Simulation summary

TlNiInF₆ [No. 149] by r²SCAN+U => average atomic basin volume of thallium from Bader analysis 32.0 Å³, average atomic basin volume of nickel from Bader analysis 8.9 Å³, average atomic basin volume of indium from Bader analysis 11.5 Å³, average atomic basin volume of fluorine from Bader analysis 16.0 Å³
Ag₃AmSe₃ [No. 148] by r2SCAN => average atomic basin volume of silver from Bader analysis 20.7 Å³, average atomic basin volume of americium from Bader analysis 21.2 Å³, average atomic basin volume of selenium from Bader analysis 28.7 Å³
MoFeNiRh [I-4m2] by r2SCAN => average atomic basin volume of molybdenum from Bader analysis 13.5 Å³, average atomic basin volume of iron from Bader analysis 10.7 Å³, average atomic basin volume of nickel from Bader analysis 11.6 Å³, average atomic basin volume of rhodium from Bader analysis 15.7 Å³
AgAlGeSe₄ [No. 82] by r²SCAN+rVV10 => average atomic basin volume of silver from Bader analysis 22.7 Å³, average atomic basin volume of aluminum from Bader analysis 6.4 Å³, average atomic basin volume of germanium from Bader analysis 15.7 Å³, average atomic basin volume of selenium from Bader analysis 33.3 Å³
K5La4Si4O16F [I-4] by r2SCAN => average atomic basin volume of potassium from Bader analysis 17.8 Å³, average atomic basin volume of lanthanum from Bader analysis 18.1 Å³, average atomic basin volume of silicon from Bader analysis 2.8 Å³, average atomic basin volume of oxygen from Bader analysis 15.5 Å³, average atomic basin volume of fluorine from Bader analysis 13.3 Å³
LaGdOs₂P₂O₂ [No. 99] by r2SCAN => average atomic basin volume of lanthanum from Bader analysis 18.9 Å³, average atomic basin volume of gadolinium from Bader analysis 15.5 Å³, average atomic basin volume of osmium from Bader analysis 18.5 Å³, average atomic basin volume of phosphorus from Bader analysis 18.3 Å³, average atomic basin volume of oxygen from Bader analysis 13.0 Å³
La₃MgAg₄ [No. 123] by r2SCAN => average atomic basin volume of lanthanum from Bader analysis 24.7 Å³, average atomic basin volume of magnesium from Bader analysis 7.8 Å³, average atomic basin volume of silver from Bader analysis 30.2 Å³
TiVMn₂ [No. 123] by r2SCAN => average atomic basin volume of titanium from Bader analysis 10.1 Å³, average atomic basin volume of vanadium from Bader analysis 11.7 Å³, average atomic basin volume of manganese from Bader analysis 15.7 Å³
RbNaWSe₄ [No. 11] by r²SCAN+rVV10 => average atomic basin volume of rubidium from Bader analysis 28.7 Å³, average atomic basin volume of sodium from Bader analysis 10.2 Å³, average atomic basin volume of tungsten from Bader analysis 16.9 Å³, average atomic basin volume of selenium from Bader analysis 39.5 Å³
Sc₂ZrFe [No. 63] by r2SCAN => average atomic basin volume of scandium from Bader analysis 13.8 Å³, average atomic basin volume of zirconium from Bader analysis 26.9 Å³, average atomic basin volume of iron from Bader analysis 27.6 Å³
Y₃Ni₁₉B₁₀ [No. 12] by r2SCAN => average atomic basin volume of yttrium from Bader analysis 13.1 Å³, average atomic basin volume of nickel from Bader analysis 10.9 Å³, average atomic basin volume of boron from Bader analysis 7.9 Å³
Sr₃AuGa₃Ge₂ [No. 189] by r2SCAN => average atomic basin volume of strontium from Bader analysis 18.8 Å³, average atomic basin volume of gold from Bader analysis 28.6 Å³, average atomic basin volume of gallium from Bader analysis 21.9 Å³, average atomic basin volume of germanium from Bader analysis 30.6 Å³